InGaZnO₄ with an amorphous structure, O atom (bonded to 2 In, 1 Ga and 1 Zn; 3.55 Å from the defect) at an O vacancy holding one H (charge -1; as H on metal; the missing O was bonded to 3 In and 1 Ga; nearest metals In at 2.1 Å, In at 2.3 Å, Ga at 2.4 Å, In at 2.6 Å and Ga at 3.7 Å) | r²SCAN (remark: such values missed their lab check; a learned potential made the glass; metals trap two of the electrons, and in HSE06 such forms are almost never as stable as charge +1; the sign means little, as η is near 1) | oxygen-17 quadrupolar coupling C_Q 3.84 MHz | EFG asymmetry parameter η 0.97